DFT (r2SCAN) run on triclinic F₆InTl (No. 1) finished: volume per atom = 13.4 A^3/atom
r2SCAN+rVV10 run on Bi2Sb (I4/mmm), (211) surface finished: surface energy γ = 0.42 J/m²
r2SCAN+D4 run on trigonal LuN₂Sc₂ (No. 164) finished: net magnetic moment μ = 0.00 μ_B/atom
DFT (r2SCAN) run on MnNiSn (Cmcm) finished: net magnetic moment μ = 0.00 μ_B/atom
DFT (r2SCAN) run on hexagonal Ir₃MgRu₂ (No. 187) finished: volume per atom = 14.2 A^3/atom
Boltzmann equation in the hybrid HSE06 run on orthorhombic FeO₈Pt₂Sb (No. 71), temperature: 300 finished: average phonon linewidth-to-frequency ratio at room temperature from the Boltzmann transport equation with HSE06 = 0.68 %, ratio of coherences' conductivity κC to total lattice thermal conductivity at room temperature (Boltzmann equation, HSE06) = 0.61 %
DFT (r2SCAN) run on Sn2GeOsS4 (P1) finished: calculated Eg = 1.32 eV
DFT (r2SCAN) run on Fe3RuS8 (R-3) finished: high-frequency dielectric constant ε∞ (r2SCAN) = 14.98
DFT (r2SCAN) run on Th2Ta2ON4S2 (I4/mmm) finished: calculated Eg = 1.14 eV
DFT (r2SCAN) run on orthorhombic In₂P₃RbZn (No. 40) finished: bulk elastic modulus = 54 GPa
DFT (r2SCAN) run on MgZr2S4 (Fd-3m) finished: minimum plasma energy over polarizations = 3.20 eV, ratio of the two largest principal plasma energies (smaller/larger) = 1, flat-surface solar absorptance = 61 %, visible light transmittance of a film 10 nm thick = 91 %, negative of the ratio of the real to the imaginary part of the permittivity at 633 nm = 0.00, optical reflectivity at a wavelength of 633 nm = 5 %
r2SCAN+rVV10 run on monoclinic CsGeMgRbTe₄ (No. 5) finished: volume per atom = 39.6 A^3/atom
DFT (r2SCAN) run on tetragonal Fe₃Pd₂ (No. 139) finished: bulk elastic modulus = 171 GPa
HSE06 with spin-orbit coupling where it matters, at 300 K run on tetragonal Cl₆Fe₄O₁₀PbSr₆ (No. 123), carriers: holes (remark: without spin-orbit coupling) finished: HSE06 hole DOS mass = 0.59 m_e
a learned potential, on a structure that the potential relaxed and DFT didn't run on NaAu2Ge2 (I4/mmm) finished: mean atomic volume of the structure optimised with a machine-learned potential and not with DFT = 19.97 A^3/atom, E_f (MLIP energy and geometry, not DFT-relaxed) = -0.069 eV per atom, ML-potential decomposition energy (negative if stable, structure relaxed by the potential and not by DFT) = 87 meV atom⁻¹
r2SCAN+rVV10 run on orthorhombic beryllia (No. 62), temperature: 300, grain: 20 finished: c-axis κ_lat at room temperature from first-principles Boltzmann transport (r²SCAN) = 87.14 W/m-K [measured: BeO (alpha, P63mc): thermal conductivity = 2.72 W/(cm K), or 272 W/(m K) (300 K)]
DFT (r2SCAN) run on Be2GeSiN4 (I-42m), temperature: 300 finished: c-axis κ_lat at room temperature from first-principles Boltzmann transport (r²SCAN) = 82.03 W/m-K
DFT (PBEsol) run on U2Mo2C3 (C2/m) finished: bulk elastic modulus = 202 GPa
DFT (PBEsol) run on tetragonal AlOs₄Si₃ (No. 123) finished: G = 127 GPa, Young's modulus (Y) = 332 GPa
DFT (r2SCAN) run on trigonal Mg₃N₄O₂Ti₃ (No. 164) finished: transparency bandwidth above the lowest plasmon energy = 0.12 eV, width of the hyperbolic energy window = 0.71 eV, C* = 16, CIE L* = 41, CIE a* = 9, b* (yellowness/blueness) = -14
r2SCAN, from the Fermi surface run on cubic copper monoselenide (No. 216) finished: mean plasma frequency = 5.82 eV
DFT (r2SCAN) run on tetragonal ordered Ge₀.₈Si₀.₂ (No. 92) finished: volume per atom = 22.6 A^3/atom
r2SCAN+rVV10 run on orthorhombic Bi₂Na₃Sn (No. 63) finished: ΔR between polarizations at 1064 nm = 43 points
DFT (r2SCAN) run on rhombohedral Ta₆Zn₇ (No. 166) finished: ρ_calc = 12.92 g/cc, energy relative to the most stable decomposition products = -11 meV atom⁻¹, atomisation energy per atom = 4.58 eV per atom, DOS at EF = 0.33 per eV per atom
Boltzmann equation in PET-OMat, on a structure that the potential relaxed and DFT didn't run on Ba3CoO6 (P-1), temperature: 300 finished: mean relative phonon linewidth at room temperature (BTE, machine-learning potential) = 27.28 %
DFT (r2SCAN) run on cubic B₃CDy₁₂Pb₄ (No. 229), (3 1 0)-oriented surface finished: surface energy γ = 1.33 J/m²
r2SCAN0 run on monoclinic O₅Rb₃Ta (No. 14) finished: volume per atom = 21.6 A^3/atom
DFT (r2SCAN) run on trigonal GaLiN (No. 164), (0001)-oriented surface finished: surface energy γ = 0.38 J/m²
G0W0 from r2SCAN (with r2SCAN's spin-orbit coupling added) run on rhombohedral scandium tribromide (No. 167) finished: calculated direct bandgap Eg,dir (G0W0 with SOC) = 4.58 eV, calculated difference between the direct and fundamental band gaps (G0W0+SOC) = 0.00 eV
DFT (PBEsol) run on Ti3C2Cl (P-3m1) finished: bulk elastic modulus = 157 GPa
r2SCAN, with independent particles run on rhombohedral HHfIr₃ (No. 160) finished: film extinction coefficient at 365 nm = 2.87, n (film, λ = 365 nm) = 4.19
r2SCAN+rVV10 run on trigonal Bi₂Pb₃Te₆ (No. 151) (remark: without LO-TO splitting) finished: ω_max(Γ) = 129 cm-1